DFT results

Ru2NiAl3 (space group Cmmm), on the lattice of Ru2PtAl3
functional: r²SCAN
room-temperature resistivity: 5.7 uOhm cm

monoclinic Ga2AlB2N5 (space group Cm)
functional: MACE-MPA-0 (machine-learned potential)
modulus of rigidity (Hill average): 120.6 GPa
Young's modulus (Voigt–Reuss–Hill average): 304.4 GPa
isotropic Poisson ratio (VRH): 0.262
Vickers hardness H_V from an empirical formula: 18.21 GPa
polycrystalline longitudinal sound velocity: 8.796 km/s
transverse sound velocity v_t of the polycrystalline aggregate: 4.998 km/s

tetragonal HfZr2NbN4 (space group I4/mmm)
functional: HSE06
near-Fermi-level density of states (DOS, window half-width ≈ 0.2 eV): 0.336 states/eV per atom

CdCo3O4 (space group P-4m2)
functional: PBEsol
remark: not the ground state
near-Fermi-level density of states (DOS, window half-width ≈ 0.2 eV): 0.887 states/eV per atom
spin polarization ratio near the Fermi energy: -50.32 %
C11: 166.4 GPa
C12: 86.41 GPa
C13: 119.9 GPa
C33: 154.5 GPa

orthorhombic WCo (space group Pmma), +1.5% biaxial strain in the (001) plane, other dimensions held
functional: PBEsol
lowest Γ-point phonon frequency excluding acoustic modes (imaginary reported as negative): 66.95 cm⁻¹

rhombohedral In3Al2AsSb4 (space group R3m)
functional: PET-OMAD-S (machine-learned potential)
mean atomic volume: 31.0 A^3/atom

rhombohedral SrPH (space group R3m)
functional: r²SCAN
computed energy band gap: 1.13 eV

cubic ordered In0.75Al0.25As (space group P-43m)
functional: PET-OMat-S+D3(BJ) (machine-learned potential)
mean atomic volume: 27.0 A^3/atom